Calculations on a surface Ir atom (bonded to 9 Ir, and to C of the adsorbate; 1.1 Å below the adsorbate-free surface's top heavy atom) beside intact adsorbed CF on Ir(111), with a quarter layer of O in fcc hollows (2×2) (coverage 0.98 per nm²) with r2SCAN on r2SCAN+rVV10 geometries (remark: at best metastable, as a reacted form is lower; a bond of the surface opens) yield a Bader charge of Ir (ground state) of 0.07 e and a Bader charge of Ir (with the core hole, counting its charge) of -0.10 e.

With DFT (r2SCAN), we obtain for an excess Ir atom in non-crystalline TiSi (inserted into the largest voids, then relaxed, average over sites) (remark: a learned potential made the glass) a Bader charge of Ir (at the easiest hop's saddle) of -2.01 e, a Bader volume of Ir (at the easiest hop's saddle) of 23.2 Å³, a magnetic moment of Ir (at the easiest hop's saddle) of 0.0 μB and a distance from Ir to its nearest atom (at the easiest hop's saddle) of 2.36 Å.

With r2SCAN+rVV10, we obtain for one Ir atom on free-standing monolayer h-BN with a 21.8° tilt boundary of pentagons and heptagons, with B-B bonds (where it lands from above) a Bader charge of Ir of -0.73 e, a Hirshfeld moment of Ir of 0.94 μB, a net spin moment of 1 μB and a shortest Ir-B distance of 1.97 Å.

Calculations on one Ir atom on suspended single-layer 1H-MoS2 with a vacancy cluster of one Mo plus its six nearest-neighbour S atoms (at its landing site) with r2SCAN+rVV10 yield a Bader charge of Ir of -0.78 e, a Hirshfeld moment of Ir of 0.02 μB, a net spin moment of 1 μB and a shortest Ir-Mo distance of 2.43 Å.

Calculations on single Ir atom on freestanding pristine hexagonal bilayer SiO2 (at its landing site) with r2SCAN+rVV10 yield a Bader charge of Ir of 0.00 e, a Hirshfeld moment of Ir of 2.88 μB, a net spin moment of 3 μB and a shortest Ir-O distance of 2.51 Å.